Simulation summary

Crystal & Method & d_min(C–Rh), adsorbate C to surface Rh [Å] & Adsorbate C–H bond length [Å] & Longest C–C bond in the adsorbed species [Å] \\
\hline
CHCHCCH(ads) on Rh(111) & rev-vdW-DF2 & 1.97 & 1.10 & 1.45 \\